First-principles data

With r²SCAN, we obtain for GaP (space group F-43m) doped with Ge to 1.5×10²¹ cm⁻³ (6.25% substitution of Ga) (periodic array of neutral dopants, at the undoped r2SCAN lattice, site symmetry -43m) (remark: not checked against measurements) a mean nearest-neighbor distance of Ge of 2.392 Å, a displacement of Ge from the lattice site of 0.00 Å and a mean nearest-neighbor distance of the replaced atom in the undoped host of 2.361 Å.
Calculations on the reaction Pt(CH3)(cod)* → Pt(cod)* + CH3* on Pt(111) (cod: 1,5-cyclooctadiene) with optB88-vdW//rev-vdW-DF2 (remark: the same calculation in rev-vdW-DF2 missed its lab check) yield an activation barrier from the adsorbed reactant of 0.50 eV.